DFT results

| formula | symmetry | case | theory | remark | principal ²⁷Al hyperfine value (smallest in size) [MHz] | principal ²⁷Al hyperfine value (middle in size) [MHz] | principal ²⁷Al hyperfine value (largest in size) [MHz] |
|---|---|---|---|---|---|---|---|
| wurtzite AlN | - | Os on the Al site, charge +3, spin 1, about C3v symmetry, nucleus: Al with 4 N at 1.85 to 2.00 Å, 3.21 Å from the atom with the most spin, mean of 6 alike | DFT-HSE06 | the isotropic part lacks core polarization | 4.40 | 4.64 | 8.66 |
| α-Al$_2$O$_3$ | R$\bar{3}$c, rhombohedral | pair made of N on the O site and Mg on the Al site, charge +3, spin 1/2, about C1 symmetry, nucleus: Al with 6 O at 1.79 to 2.15 Å, 2.56 Å from the atom with the most spin | DFT-HSE06 | the isotropic part lacks core polarization | 1.68 | 1.96 | 6.02 |